Calculated properties

[harmonic transition-state theory on rev-vdW-DF2] the reaction NH2NH* → NH2* + NH* on Rh(111) (remark: this method missed its lab check on barriers): log10 of the forward rate coefficient in s⁻¹ at 200 °C = 7.0, log10 of the forward rate coefficient in s⁻¹ at 300 °C = 8.2, log10 of the forward rate coefficient in s⁻¹ at 400 °C = 9.0, log10 of the site-normalized backward rate constant in s⁻¹ at unit coverages, 300 °C = -3.1
[HSE06 on r²SCAN geometries] amorphous InGaZnO4, O atom (bonded to 1 In and 2 Ga; 3.07 Å from the defect) at an O vacancy holding two H (charge 0; as two H on metals; the missing O was bonded to 2 Ga and 1 Zn; nearest metals Ga at 1.7 Å, Ga at 1.9 Å, Zn at 2.0 Å, Zn at 3.8 Å and In at 3.9 Å) (remark: such values missed their lab check; a learned potential made the glass): ¹⁷O quadrupolar coupling constant C_Q = 5.85 MHz
[rev-vdW-DF2] α-quartz SiO2(0001) with 9.7 geminal silanols per nm², band of the O-H stretch of hydrogen-bonded OH bonded to Si (the higher in wavenumber of 2 such; 7 modes per cell), lateral cell size 1.4 nm² (remark: not checked against measurements): infrared intensity per cell for polarization perpendicular to the surface = 1.1 km/mol
[r²SCAN+rVV10//rev-vdW-DF2] AlClF2 on Al/Co-terminated CoAl(110) (remark: the same calculation in rev-vdW-DF2 missed its lab check on binding energies; the slab's lower magnetic state isn't used): Gibbs free energy change on adsorption (harmonic) at 200 °C and 10 Pa = -0.97 eV, Gibbs free energy change on adsorption (harmonic) at 300 °C and 10 Pa = -0.71 eV, Gibbs free energy change on adsorption (harmonic) at 400 °C and 10 Pa = -0.45 eV
[HSE06-D3(BJ)//r²SCAN+rVV10] fluorinated (-111) surface of monoclinic ZrO2 with 18.0 F atoms per nm², reaction Zr(CH3)* + F* + CH4(g) → Zr(CH3)2* + HF(g) at a top Zr atom (originally bonded to already come out onto the surface, 6.4 Å from its site, and has 6 F), restructured surface, 1.33 nm² supercell (remark: not checked against measurements; includes a rearrangement of the surface; the surface has many rebuilt forms, and lower ones may exist; the surface is metastable, as it has a lower form): reaction energy of ligand uptake = 2.42 eV
[r²SCAN+rVV10//rev-vdW-DF2] the reaction OOH* → OH* + O* on Ru(0001) (remark: not checked against measurements; a bond is so stretched that an adsorbate may be little more than its pieces): reaction energy with each species adsorbed separately = -4.20 eV
[PBEsol + Boltzmann transport with a constant mean free path] TaRu in P4/mmm, r2SCAN structure (remark: not checked against measurements; the lattice has imaginary phonons at 295 K in one or more functionals): orbital contribution to the transverse MR ratio (3-axis avg., B·λ = 100 T·nm) = 0.52 %, orbital contribution to the transverse MR ratio (3-axis avg., B·λ = 1000 T·nm) = 20 %, longitudinal orbital magnetoresistance Δρ/ρ at Bℓ = 100 T nm, averaged over three axes = 0.23 %, longitudinal orbital magnetoresistance Δρ/ρ at Bℓ = 1000 T nm, averaged over three axes = 7.5 %
[r²SCAN+rVV10] monoclinic (P21/c) ZrO2 with Y on 3.12% and Sc on 3.12% of cation sites and compensating vacancies on 1.56% of O sites, fully relaxed Zr30YScO63 supercell, one special quasi-random structure: mean static dielectric constant at fixed strain = 19.4, lowest principal static κ at fixed strain = 16.2, intermediate principal static dielectric constant (strain-clamped) = 20.3, greatest principal value of the static relative permittivity tensor at zero strain change = 21.8
[r²SCAN] β-CSi, substitutional hafnium on the silicon site, neutral charge state: Hf–C interatomic distance (4 closest C neighbours) = 2.09 angstrom, harmonic hafnium–carbon stretch constant for the 4 closest carbon atoms = 15.3 eV/Å²
[ωB97X-D3(BJ)] association complex formed by MoI4 and AlH(CH3)2 in the gas phase before they exchange ligands to yield MoHI3 and Al(CH3)2I, triplet state: r_Mo–I (bond cleaved in the reaction) = 2.57 angstrom, Mo-I MBO (bond broken on reaction) = 1.11, r_Al–H (bond cleaved in the reaction) = 1.60 angstrom, Al-H MBO (bond broken on reaction) = 0.94, Mo–H separation for the bond created by the reaction = 4.21 angstrom, MBO of the Mo–H bond that forms in the reaction = 0.00
[HSE] sapphire (Al2O3), substitutional carbon on the oxygen site, most stable configuration of each charge state (remark: not checked against measurements): (1-/0) thermodynamic transition level above the valence band edge = 3.76 eV, dε(0/-1)/dP, referenced to the VBM = 10 meV/GPa, pressure derivative of the (0/-1) level depth below the conduction-band minimum = 41 meV/GPa
[TASK] oxygen vacancy near the a-HfO2/a-InGa3Zn2O8 interface, distance from interface 2 into the amorphous HfO2: 0.1 Å (remark: one site in one model; one charge is only metastable; the defect moves or rebonds away from this site; a lower structure may be missing; the same calculation in HSE06 missed its lab check): +2/+1 CTL referenced to the VBM of amorphous InGa3Zn2O8 = 4.25 eV, +2/0 CTL referenced to the VBM of amorphous InGa3Zn2O8 = 3.09 eV
[r²SCAN-D4/SMD//B3LYP-D4 with no outer waters] the aqueous equilibrium [Cu(H2O)4]⁺ + C5H7O2⁻ ⇌ [Cu(C5H7O2)(H2O)] + 3 H2O, ligand, in any protonation state: acetylacetonate (remark: the same calculation in ωB97M-V/SMD missed its lab check; the method's mean absolute error on like measurements is 8.8 log units): log K for binding at 25 °C = 12.6
[r²SCAN] In-Ga-Zn oxide (amorphous, 3:1:2 metal atomic ratio), O atom (bonded to 2 In and 1 Ga; 3.74 Å from the defect) at interstitial H (charge -1; as H on metal; nearest metals Zn at 1.8 Å, In at 1.9 Å, In at 2.8 Å, Zn at 3.1 Å and Ga at 3.3 Å) (remark: such values missed their lab check; a learned potential made the glass; usually not the lowest form at this charge): ¹⁷O quadrupolar coupling constant C_Q = 5.06 MHz, electric field gradient asymmetry parameter = 0.40
[transition-state theory on r²SCAN+rVV10] β-Si3N4(0001) surface with 6.0 NH2/nm² and 6.0 NH/nm², reaction N-SiH2(NEt2)* + N → N-SiH(NEt2)* + NH (hydrogen abstraction by a radical; following N-H* + SiH2(NEt2)2 → N-SiH2(NEt2)* + HNEt2; the grafted Si is bonded to one NH of the surface), periodic cell with a 1.50 nm² cross section (remark: not checked against measurements; the products lie above the transition state): decadic logarithm of the rate of passage over the barrier (s⁻¹ per empty site) starting from gas at 1 Torr and 100 °C = 3.5, decadic logarithm of the rate of passage over the barrier (s⁻¹ per empty site) starting from gas at 1 Torr and 200 °C = 3.8, decadic logarithm of the rate of passage over the barrier (s⁻¹ per empty site) starting from gas at 1 Torr and 300 °C = 4.0, decadic logarithm of the rate of passage over the barrier (s⁻¹ per empty site) starting from gas at 1 Torr and 400 °C = 4.2, common logarithm of the rate coefficient in s⁻¹ for reaction from the adsorbed state at T = 100 °C = 9.7
[GGA-PBEsol] Ag at the Σ11 (332)[1-10] symmetric tilt grain boundary in bcc Mo, one solute atom per 0.93 nm² (remark: only its sign in r2SCAN was checked against measurements): change in Griffith work of interfacial separation per solute atom (Rice-Wang, negative if embrittling), solute at the energetically preferred site on either fracture surface = -1.29 eV
[r²SCAN] polar orthorhombic (Pca21) ZrO2 with Ca on 6.25% of the cation sites and W on 6.25% of the cation sites, stress-free, one quasi-random Zr28Ca2W2O64 cell (remark: not checked against measurements): arithmetic mean of the Voigt and Reuss bulk moduli = 178 GPa, polycrystalline shear modulus in the Hill approximation = 96 GPa
[GGA-PBEsol] MoSi2 in I4/mmm, C11b, uniaxial tension along [100] superimposed on a constant 4 GPa hydrostatic pressure, remaining stresses relaxed, stress and strain zeroed at the hydrostatic state (remark: not checked against measurements; in r2SCAN an instability sets in before the peak): ideal tensile strength (first maximum of the true stress) = 38.4 GPa, engineering tensile strain at peak stress = 15 %
[ωB97M-V//ωB97X-D3(BJ)] gaseous Ge(OEt), name: ethoxogermanium (remark: not checked against measurements): VIE = 6.75 eV, adiabatic ionisation energy = 6.31 eV, vertical electron affinity = 0.44 eV, EA (adiabatic) = 0.61 eV, negative-ion vertical detachment energy = 0.74 eV
[HSE06-D3(BJ) on r²SCAN+rVV10 geometries] one helium atom on suspended defect-free monolayer 1H-WS2, at the top of the permeation barrier: calculated electronic bandgap at the Gamma point (periodic sheet, 81 atoms) = 1.32 eV
[PBEsol on HSE06 geometries] cubic In2O3, substitutional nickel on the indium site, charge -1, spin 1, on the In site with 6 O at a mean 2.18 Å, about S6 symmetry, nucleus: Ni with 6 O at 2.15 Å, part of the defect and with the most spin (remark: not checked against measurements): C_Q(⁶¹Ni) = 2.77 MHz
[r²SCAN-D4//ωB97X-D3(BJ)] gaseous MoH5⁺, triplet, rearranged, cation of: molybdenum pentahydride (remark: the singlet is spin-contaminated, so the true gap is probably about twice this): electronic energy difference (singlet minus triplet) = 0.42 eV
[transition-state theory on rev-vdW-DF2//r²SCAN+rVV10] clean W(110), reaction Ru(cymene)(chd) → RuC16H20* + H* + H* (in which further bonds part too; Ru(cymene)(chd) = (1,3-cyclohexadiene)(p-cymene)ruthenium), A = 1.13 nm², P = 10 Pa (remark: this method missed its lab check on sticking probabilities; crowded by its periodic images; from a constrained structure, not a true saddle; the adsorbed molecule has a nearly broken bond; with estimated vibrations): Arrhenius activation energy for reaction from the adsorbed state (250 °C) = 0.81 eV, log10 of the forward rate constant from the adsorbed state (s⁻¹) at 250 °C = 5.8
[HSE] a-InGaZnO (In:Ga:Zn = 2:1:3) with one O atom replaced by N, former O site (originally 3 × In at 2.10/2.10/2.26 Å, 1 × Zn at 2.17 Å) (remark: a learned potential made the glass; not checked against measurements, and a related check on crystals missed; a single hole may be bound too weakly; one site in one model): effective U of the defect = 0.02 eV